Computed values

O2 adsorbed on Ru(0001) precovered with 5.9 C2H5 per nm², 1.02 nm² cell by rev-vdW-DF2 (remark: an adsorbed state may be short-lived) → q$_{ads}$ (Bader) -0.99 e, Δφ on adsorption 0.46 eV, highest unscaled harmonic adsorbate frequency ω$_{max}$ 578 1/cm
SiFCH3 adsorbed on Ni-terminated δ-Ni2Si(100) (axes b < a < c) by rev-vdW-DF2 → q$_{ads}$ (Bader) 0.22 e, adsorbate-induced work function change, one adsorbate per 1.05 nm² -0.18 eV, highest unscaled harmonic adsorbate frequency ω$_{max}$ 3054 1/cm
AlMe3 adsorbed on bare Nb(110), coverage 0.81 per nm², intact by r2SCAN+rVV10 (remark: at best metastable, as a reacted form is lower in r2SCAN+rVV10) → adsorbate net charge from Bader analysis -1.28 e, ΔΦ -0.47 eV
ClF$_3$ adsorbate on monoclinic HfO$_2$(001) bearing 7.6 bridging F per nm² from fluorination, coverage 0.95 per nm², intact by r2SCAN+rVV10 (remark: one of several forms of this termination; the surface is metastable, as it has a lower form; at best metastable, as a reacted form is lower in r2SCAN+rVV10) → adsorbate net charge from Bader analysis 0.03 e, shift in the local vacuum level above the surface upon adsorption -0.54 eV
θ-TaN(0001) with a full layer of NH in the next N sites and adsorbed SiH$_4$, coverage 1.12 per nm², intact by r2SCAN+rVV10 (remark: an idealized termination) → adsorbate net charge from Bader analysis 0.00 e, ΔΦ 0.04 eV
Ga(NEt2)3 adsorbed on α-cristobalite SiO2(101) with 4.9 single silanols per nm², coverage 0.61 per nm², intact by r2SCAN+rVV10 (remark: at best metastable, as a reacted form is lower in r2SCAN+rVV10) → adsorbate net charge from Bader analysis 0.18 e, shift in the local vacuum level above the surface upon adsorption -1.16 eV
CCC(C)O_ads on molybdenum (321) by rev-vdW-DF2 → q$_{ads}$ (Bader) -2.71 e, adsorbate-induced work function change, one adsorbate per 1.11 nm² 0.26 eV, highest unscaled harmonic adsorbate frequency ω$_{max}$ 1216 1/cm
TaF$_5$ on an otherwise clean Ir(111) surface, coverage 0.98 per nm², intact by r2SCAN+rVV10 → adsorbate net charge from Bader analysis -0.26 e, ΔΦ 0.62 eV
HBr/bixbyite-Y$_2$O$_3$(111) (clean surface), coverage 0.52 per nm², intact by r2SCAN+rVV10 (remark: at best metastable, as a reacted form is lower in r2SCAN+rVV10) → adsorbate net charge from Bader analysis -0.01 e, shift in the local vacuum level above the surface upon adsorption -0.17 eV
adsorbed CO on a fluorinated α-Al$_2$O$_3$ (0001) surface carrying 15.3 bridging F atoms per nm², coverage 0.73 per nm², intact by r2SCAN+rVV10 → adsorbate net charge from Bader analysis 0.01 e, shift in the local vacuum level above the surface upon adsorption 0.00 eV
BCl adsorbed on Ni(111) by rev-vdW-DF2 → q$_{ads}$ (Bader) 0.02 e, adsorbate-induced work function change, one adsorbate per 0.85 nm² 0.04 eV, highest unscaled harmonic adsorbate frequency ω$_{max}$ 921 1/cm
CH adsorbed on Rh(111) precovered with 23.8 B per nm², 1.01 nm² cell by rev-vdW-DF2 (remark: the surface itself rearranges; the layer rearranges into a lower form than its reference) → q$_{ads}$ (Bader) -1.61 e, Δφ on adsorption -0.32 eV, highest unscaled harmonic adsorbate frequency ω$_{max}$ 3045 1/cm